| compound | space group | method | result |
|---|---|---|---|
| monoclinic CeH2CP2O6 | #12 | r²SCAN+U | Ce-projected ⟨ωph⟩ 152 cm^-1; H-projected ⟨ωph⟩ 1623 cm^-1; C-projected ⟨ωph⟩ 775 cm^-1; P-projected ⟨ωph⟩ 598 cm^-1; O-projected ⟨ωph⟩ 481 cm^-1 |
| triclinic Lu2V2O7 | #1 | r²SCAN+U | Lu-projected ⟨ωph⟩ 131 cm^-1; V-projected ⟨ωph⟩ 360 cm^-1; O-projected ⟨ωph⟩ 416 cm^-1 |
| orthorhombic CsCaP3O9 | #62 | r²SCAN | Cs-projected ⟨ωph⟩ 58 cm^-1; Ca-projected ⟨ωph⟩ 231 cm^-1; P-projected ⟨ωph⟩ 633 cm^-1; O-projected ⟨ωph⟩ 512 cm^-1 |
| BaGaGeH | P3m1 | r²SCAN | Ba-projected ⟨ωph⟩ 89 cm^-1; Ga-projected ⟨ωph⟩ 154 cm^-1; Ge-projected ⟨ωph⟩ 147 cm^-1; H-projected ⟨ωph⟩ 996 cm^-1 |